DFT results

MACE-MPA-0 (machine-learned potential) run on orthorhombic LaCdGa3 (F222) finished: volume = 21.9 Å³/atom
DFT (r2SCAN) run on monoclinic Sr3IrC3P2N (Pm) finished: volume = 21.7 Å³/atom
DFT (r2SCAN) run on trigonal Sc9Bi3CN2 (P-3m1) finished: volume = 18.4 Å³/atom
DFT (r2SCAN) run on TiW2NbO8 (Imm2) finished: volume = 11.2 Å³/atom
SevenNet-l3i5 (machine-learned potential) run on triclinic HfZr2TiMo2O12 (P1) finished: volume = 11.4 Å³/atom
DFT-PBEsol run on rhombohedral Nb3Mo3PbSi (R3) finished: volume = 16.5 Å³/atom
optPBE-vdW run on monoclinic Sc4Pb3Ge5 (Cm) finished: volume = 21.9 Å³/atom
DFT-PBEsol run on monoclinic SrMg3ZnO5 (Cm) finished: volume = 11.2 Å³/atom
DFT (r2SCAN) run on tetragonal Li2TlAsS4 (I-42m) finished: volume = 22.7 Å³/atom
DFT (r2SCAN) run on trigonal Ru3As2 (P-3m1) finished: volume = 15.3 Å³/atom
MACE-MPA-0 (machine-learned potential) run on tetragonal Ba5CaMg4 (P4/mmm) finished: volume = 42.9 Å³/atom
PET-OMat-S (machine-learned potential) run on Zr3Ti3Sn2Pb (P-62m) finished: volume = 21.4 Å³/atom